amorphous multicomponent oxide with In, Ga and Zn cations in a mole ratio of 3:1:2, Zn atom (neighbours O at 1.95, 1.99, 2.03 and 2.06 Å; H at 1.72 Å; nearest metal Zn at 2.84 Å; 1.72 Å from the defect) at interstitial H (charge 0; as H on metal; nearest metals Zn at 1.7 Å, Zn at 1.9 Å, Zn at 2.7 Å, In at 3.0 Å and Zn at 3.1 Å) / r2SCAN meta-GGA (remark: a learned potential made the glass; the structure isn't a minimum in HSE06; this form is never the stable one in HSE06) / site-projected s spin magnetisation (PAW sphere): 0.000 electrons / atomic p spin population (PAW sphere): 0.006 electrons / d-projected spin population within the atomic PAW sphere: 0.069 electrons
loss of NH2⁺ from gaseous SiCl2(NH2)⁺ to leave neutral SiCl2 / ωB97M-V//ωB97X-D3(BJ) (remark: not checked against measurements) / ΔE_diss(0 K): 6.84 eV
wz-ZnO:Li,B with 16.7% Li and 16.7% B as percentages of all cation sites, fully relaxed, single Zn32Li8B8O48 SQS / r2SCAN meta-GGA (remark: not checked against measurements) / electromechanical coupling factor kt²: 10.2 %
H at the Σ3(111)[1-10] symmetric tilt CTB of fcc Rh, areal solute density 1.33 atoms/nm² / r2SCAN meta-GGA (remark: this method missed its lab check; the solute's site lies off the boundary plane) / ΔE_seg of the lowest-energy segregation site vs. the most stable bulk Rh site (negative = favourable): 0.00 eV
CH2* dissociation to CH* and H* on NiSi(010) with mixed Ni/Si termination (indexed with b < a < c) / harmonic transition-state theory on RPBE//rev-vdW-DF2 / log10 of the forward rate coefficient in s⁻¹ at 200 °C: 4.4 / log10 of the forward rate coefficient in s⁻¹ at 300 °C: 5.9 / log10 of the forward rate coefficient in s⁻¹ at 400 °C: 7.0 / log10 of the reverse rate constant in s⁻¹ at 300 °C, per site at unit coverages: 7.7
gas-phase dissociative electron attachment e⁻ + Ru(CO)(CNMe) → Ru(CO) + CNMe⁻ (as loosely held pieces), CNMe: methyl isocyanide / ωB97M-V//ωB97X-D3(BJ) (remark: not checked against measurements; unsure, as CCSD(T) disagrees; a ground state's spin is unsure) / minimum energy thermochemically required for the reaction at 0 K: 1.74 eV
bare Co(0001) surface, adsorbed product of the step aniline → NHPh* + H* (aniline dissociates at a bond to H), surface concentration Γ = 1.19 nm⁻² / r2SCAN on r2SCAN+rVV10 geometries (remark: the product may have lower forms) / Φ (with adsorbate): 3.71 eV
decomposition of surface-bound CCCC to 2 surface-bound C2 fragments on aluminum/rhodium-terminated RhAl(110) / rev-vdW-DF2 / C–C separation in the transition state of the bond undergoing scission: 2.01 Å / rigid-slab imaginary frequency at the first-order saddle point, given as a positive number: 274 1/cm / net Bader charge on the adsorbate in the activated complex: -2.67 e / E_ZPE(TS) − E_ZPE(IS): -0.05 eV
pseudomorphic In0.5Ga0.5P on GaAs(001), at interface 2 / r2SCAN meta-GGA (remark: the alloy is an ordered stand-in; the same calculation in HSE06 missed its lab check) / valence band offset (VBM of GaAs less that of In0.5Ga0.5P): 0.31 eV
the reaction MoCp(CO)2(NO)* → Mo(CO)2(NO)* + (Cp)* on Mo(110) precovered with 11.4 H per nm², 1.75 nm² cell / harmonic transition-state theory on RPBE//rev-vdW-DF2 (remark: an adsorbed state may be short-lived; DFT didn't follow the whole path; may be too fast, as any rise to the separated fragments isn't counted) / log10 of the forward rate coefficient in s⁻¹ at 200 °C: -33.2 / log10 of the forward rate coefficient in s⁻¹ at 300 °C: -25.0 / log10 of the forward rate coefficient in s⁻¹ at 400 °C: -19.3
dissociative electron ionisation of isolated Cu(OAc) (products: Cu⁺, OAc, 2 e⁻) / ωB97M-V//ωB97X-D3(BJ) (remark: not checked against measurements) / minimum energy thermochemically required for the reaction at 0 K: 11.27 eV
BN in F-43m, Fe on B's site, charge +1, no free-carrier scattering, 1e20 defects/cm³ / PBEsol (partly with r2SCAN force constants) + T-matrix and Boltzmann transport (remark: the same calculation in r2SCAN missed its lab check on dopants that give free carriers; the defect's scattering is probably a little low; from a small supercell, whose images affect the defect strongly) / suppression of the phonon thermal conductivity at 300 K: 56 % / added lattice thermal resistivity Δ(1/κL) at 300 K: 1.5 m K/kW
bare TiN(100) versus amorphous SiO2 with 4.1 OH per nm², initial uptake of MoCl5 after the inhibitor benzotriazole (100 Pa; a full layer wherever it stays), precursor at 10 Pa / transition-state theory on r2SCAN+rVV10 (no better than guessing on published processes) (remark: this method missed its lab check on sticking probabilities; first steps on ideal surfaces, not a film's selectivity; one patch of a glass that a learned potential made; the slab has a lower form; this approach missed its lab check on selectivity; uptake on SiO2 may be too low; uptake on TiN(100) may be too low) / log10 of the uptake rate ratio, TiN(100) versus SiO2, 250 °C: -35.0 / log10 of the uptake rate ratio, TiN(100) versus SiO2, 400 °C: -27.5
TS1 for Zr–O cleavage by HBr in the ZrO2 cluster model Zr(OH)3-OZr(OH)3 in aqueous solution, 3 further explicit waters, etchant at 1 mol/L, its parts already together, a path on which the metal first binds the new group; at this point: Zr-Br forms / B3LYP-D4/C-PCM / Zr–O_LG distance (LG: leaving group): 2.100 Å / imaginary frequency magnitude: 44 1/cm / Zr-Br distance (forming bond): 3.780 Å / angle between the incoming and leaving groups at the reaction center: 56 degrees
decomposition of surface-bound CH3C(CH2)CCH to CH2C(CH2)CCH* and H* on Ru/Si-terminated CsCl-type RuSi (110) / rev-vdW-DF2 / stretched C-H bond length in the TS geometry (bond breaking): 1.70 Å / rigid-slab imaginary frequency at the first-order saddle point, given as a positive number: 663 1/cm / net Bader charge on the adsorbate in the activated complex: -1.58 e / E_ZPE(TS) − E_ZPE(IS): -0.21 eV
elementary step WOF4* + Zn* → WOF3* + ZnF* on W(110) / optB88-vdW//rev-vdW-DF2 (remark: the same calculation in rev-vdW-DF2 missed its lab check; only an estimate, as no saddle converged; the top lies below the separated reactants or products) / ΔE‡ from the separately adsorbed reactants: -0.21 eV
amorphous SiO2 with 4.1 OH per nm², Si atom (in a molecule with no bond to the surface; bonded to O and 3 C) of intact adsorbed SiMe3(OMe), coverage 0.69 per nm² / r2SCAN ΔSCF on r2SCAN+rVV10 geometries (remark: its lab check passed, but had no case like this; one small patch, and a learned potential made the glass; the surface is metastable, as it has a lower form) / Si 2p3/2 XPS binding energy referred to the vacuum level of the surface before adsorption and calibrated to a single measured peak: 106.12 eV / XPS chemical shift of Si 2p3/2 from the substrate component: -2.74 eV / initial-state Si 2p3/2 chemical shift referenced to the substrate signal: -2.50 eV / Si 2p3/2 final-state shift vs. the substrate line: -0.24 eV
amorphous HfO2 between TiN(001) electrodes, O atom (bonded to 2 Hf at 1.98 to 2.04 Å and 1 Ti at 2.22 Å; 2.2 Å into the amorphous HfO2 from the electrode's outer plane) in a stack / r2SCAN ΔSCF (remark: atoms' shifts narrowly missed their lab check; one small model of the interface; the stack has a lower, rebuilt form; the oxide's binding energies are probably too high) / XPS binding energy of O 1s with respect to the Fermi level, calibrated to a single experimental line: 531.03 eV
formation of RhH(NH2)Cl(CO) from RhCl(CO) and NH3 by gas-phase oxidative addition / ωB97M-V//ωB97X-D3(BJ) (remark: this method missed its lab check on transition metals' reaction enthalpies) / enthalpy change of the reaction at 298 K: -7.6 kJ mol⁻¹ / Gibbs free energy of reaction at 100 °C and 1 bar: 44.8 kJ mol⁻¹ / Gibbs free energy of reaction at 200 °C and 1 bar: 58.4 kJ mol⁻¹ / Gibbs free energy of reaction at 300 °C and 1 bar: 71.9 kJ mol⁻¹ / Gibbs free energy of reaction at 400 °C and 1 bar: 85.1 kJ mol⁻¹
amorphous multicomponent oxide with In, Ga and Zn cations in a mole ratio of 1:3:2, 96 O atoms, defect-free, melt-quenched sample 7 / r2SCAN meta-GGA (remark: not checked against measurements; a learned potential made the glass) / initial-state O 1s BE shift vs. the overall O mean, averaged over the 23 atoms with 2 Ga and 1 Zn nearest neighbors: 0.00 eV / initial-state ΔBE(O 1s), avg. of the 8 atoms bonded to 3 Ga vs. avg. of all O: 0.25 eV / initial-state O 1s BE shift vs. the overall O mean, averaged over the 5 atoms with 1 Ga and 2 Zn nearest neighbors: -0.20 eV / initial-state O 1s BE shift vs. the overall O mean, averaged over the 4 atoms with 2 In and 1 Ga nearest neighbors: -0.37 eV / initial-state O 1s BE shift vs. the overall O mean, averaged over the 14 atoms with 1 In and 2 Ga nearest neighbors: 0.16 eV / initial-state O 1s core-level shift (CLS) averaged over the 5 sites bonded to 1 In, 2 Ga and 1 Zn and referenced to the mean binding energy of all O sites: 0.49 eV
a 4-layer stack of WS2 in AbA BcB AbA BcB stacking, sites lettered from the bottom, anions in capitals / rev-vdW-DF2 (remark: not checked against measurements) / energy of the valence band top measured from the vacuum level above: -5.408 eV / energy of the conduction band bottom with the top-side vacuum level set to zero: -4.279 eV
V–In pair (neutral atoms, isolated), most stable electronic state found, E = 0 for the dissociated atoms / scalar-relativistic PBE0 (remark: not checked against measurements) / potential energy of interaction with the atoms 0.6 Å apart: 1034.1 eV / potential energy of interaction with the atoms 0.7 Å apart: 587.2 eV / potential energy of interaction with the atoms 0.8 Å apart: 354.7 eV / potential energy of interaction with the atoms 0.9 Å apart: 225.9 eV / potential energy of interaction with the atoms 1 Å apart: 149.0 eV / potential energy of interaction with the atoms 1.1 Å apart: 100.3 eV
a (110) superlattice of rutile TiO2 and SiO2, 1 and 3 cation planes in turn, stress-free, space group Pmc21, the ideal rutile cell's axes a ≤ b, single domain at 0 K and fixed strain / DFT-LDA (remark: the same calculation in r2SCAN+rVV10 missed its lab check; undoped rutile TiO2 comes out much too soft) / dielectric constant perpendicular to the layers from a finite difference between ±1 MV/cm: 16.2 / induced polarization perpendicular to the layers at E = 1 MV/cm: 1.34 μC/cm² / energy storage density at 1 MV/cm perpendicular to the layers: 0.67 J/cm³
Pca2_1 Hf0.5Zr0.5O2 (001) slab in vacuum (8 cation layers), [001] polar axis, layer-by-layer Hf/Zr ordering, H2O adsorption on both faces (2 per face per 26 Å²), faces assigned by as-cut polarity / r2SCAN on r2SCAN+rVV10 geometries (remark: the same calculation in r2SCAN+rVV10 missed its lab check; the film left that phase as it relaxed, and what it became depends on the search; rough, as the bare film leaves this phase) / adsorption energy per H2O relative to the bare film (negative if favorable): -1.553 eV